First-principles data

HSE06 + transition-state theory with a kT/h prefactor predicts that a Si dangling bond (backed by two Si and one Ge, a model of the Pb1 centre) near the interface of SiO2 on Si0.5Ge0.5(001) coherently strained to Si (1.0 Å into the Si0.5Ge0.5 from interface 1, total charge -1, reaction: Si-H + H in a bond of the channel → bare Si + H2) (remark: one path at one site in one model; the bonds that change differ from those named; the products have a lower arrangement; this method missed its lab check) has a log10 kr (s⁻¹, ZPE-corrected, T = 125 °C) of 0.1 and a log10 kr (s⁻¹, ZPE-corrected, T = 400 °C) of 5.5.